Calculated properties

Formula & Space group & System & Functional & Remark & Result \\
\hline
isolated Pt(ads) at step B (triangular microfacet) of Os(0001) & - & - & PBEsol & - & energy change on moving from the terrace to the foot of the step -0.831 eV \\
amorphous InGaZnO4 quenched at 3 K/ps & - & O atom (bonded to 2 In and 2 Ga; 2.99 Å from the defect) at interstitial H (charge -1; as H on metal; nearest metals In at 1.8 Å, Zn at 2.5 Å, Ga at 2.9 Å, In at 3.1 Å and Ga at 3.1 Å) & HSE06 on r2SCAN geometries & such values missed their lab check; a learned potential made the glass; usually not the lowest form at this charge; includes a lasting rearrangement of the glass & ¹⁷O quadrupolar coupling constant C_Q 3.53 MHz \\
cubic W & No. 229 & molybdenum as a solute on the (110) face, unreconstructed vicinal (5 4 -1) surface, steps along [1-11], terrace width 11.6 Å, one Mo per 8.2 Å of step length, relative to Mo substituting for a surface-layer W atom at the terrace center & RPBE on rescaled PBEsol geometries & not checked against measurements & site energy for substitution of a step-edge W atom -0.16 eV; site energy for substitution of a top-layer W atom at the foot of the step 0.12 eV; site energy as a step-attached adatom (extra W atom referenced to the bulk) 0.32 eV; relative energy of the adatom-on-terrace configuration (additional W atom taken at the bulk energy per atom) 0.84 eV \\
oxygen in-diffusion at Ru(10-11) & - & 15.1 O/nm² adlayer (10/cell), weakest-bound atom, subsurface ≤ 2.15 Å deep → 2.15–4.3 Å deep, most stable site of each range, rest on the surface & rev-vdW-DF2 + harmonic transition-state theory & not checked against measurements & log10 k (k in s⁻¹) at 200 °C -11.2; log10 k (k in s⁻¹) at 300 °C -6.9; log10 k (k in s⁻¹) at 400 °C -4.0 \\
Ge-doped Σ9 (114)[1-10] symmetric tilt grain boundary of fcc Rh & - & Rh-site substitution at the site of greatest compression, GB area per solute 1.23 nm² & r2SCAN & this method missed its lab check & solute binding energy relative to a substitutional site in bulk Rh, negative if bound -0.24 eV \\
amorphous Ga-Zn-O with Ga:Zn = 1:2 & - & O atom (bonded to 4 Zn; 4.00 Å from the defect) at interstitial H (charge -1; as a hydroxyl; nearest metals Zn at 2.2 Å, Zn at 2.4 Å, Zn at 2.4 Å, Zn at 2.4 Å and Zn at 2.7 Å) & LAK on r2SCAN geometries & such values missed their lab check; a learned potential made the glass; metals trap two of the electrons, and in HSE06 such forms are almost never as stable as charge +1; includes a lasting rearrangement of the glass & ¹⁷O quadrupolar coupling constant C_Q 3.45 MHz \\
Si–Si bond-breaking reaction of NH4⁺/F⁻ with SiH(OH)2-SiH3, a cluster model for silicon, in water & - & associative route in 1 M pre-associated etchant with 3 extra explicit solvent waters & B3LYP-D4/C-PCM & this method missed its lab check & free energy rise between the two structures that determine the ωB97M-V barrier (25 °C) 66.6 kJ mol⁻¹ \\
vitreous SrTiO3 & - & reaction Sr-O + HF → Sr-F + H-O of one molecule with one Sr-O bond, one representative 2.66 Å Sr–O bond, attacked Sr bonded to 6 O, leaving O bonded to 1 Ti and 3 Sr at 96°, 98° and 107° to the bond, product state & r2SCAN+rVV10 & a learned potential made the glass; other bonds change too; the molecule falls apart with no barrier & Sr–O distance (attacked atom to leaving atom) 3.36 angstrom; Sr–F distance (attacked atom to the molecule's F) 2.43 angstrom; F(molecule)–H(transferred) distance 3.18 angstrom; leaving O–transferred H separation 1.02 angstrom \\